product complex of the gas-phase ligand exchange MoO2I2 + Al(N(CH3)2)3 → MoO2(N(CH3)2)I + Al(N(CH3)2)2I, spin-zero state by ωB97X-D3(BJ) => Mo–I distance (bond broken in the reaction) 4.23 Å, Mayer bond order of the Mo–I bond broken in the reaction 0.00, Al–N distance (bond broken in the reaction) 4.43 Å, Mayer bond order of the Al–N bond broken in the reaction 0.00, Mo-N internuclear distance for the bond formed in going from reactants to products 1.90 Å, Mo–N Mayer BO (bond made in the reaction) 1.16